DFT-r2SCAN predicts that an O atom (bonded to 1 Ga and 3 Zn; 3.93 Å from the defect) at interstitial H (charge +1; as a hydroxyl; nearest metals Ga at 2.3 Å, Zn at 2.5 Å, Zn at 2.7 Å, In at 2.8 Å and In at 3.5 Å) in a-InGaZnO$_{4}$ (cooling rate 270 K/ps) (remark: not checked against measurements; a learned potential made the glass; includes a lasting rearrangement of the glass; without the cell's charged background, about 0.2 eV higher per unit of positive charge; with the core hole its sign may differ) has an initial-state O 1s core-level shift (CLS) from the mean O binding energy in the defect-free film of 0.06 eV and an initial-state chemical shift of the O 1s XPS binding energy from the same atom's defect-free value of 0.13 eV.